Calculated properties

Within HSEsol, MnWN2 (manganese tungsten nitride) (P6_3/mmc) is found to have a largest on-site spin moment of 4.062 Bohr magnetons.